DFT-r2SCAN run on Gd2Re2Si2C (C2/m, no. 12) finished: ΔEf = -0.65 eV per atom